| crystal | case | functional | Ta off-centering distance d_off [angstrom] |
|---|---|---|---|
| zinc-blende gallium(III) antimonide | Ta_Ga, charge state 0, 2 unpaired spins | r²SCAN | 0.00 |